Computed values

MeSH adsorbed on bare Ir(111) (coverage 0.98 per nm², intact) was studied in rev-vdW-DF2, where its shortest bond from adsorbate S to surface Ir equals 2.33 Å.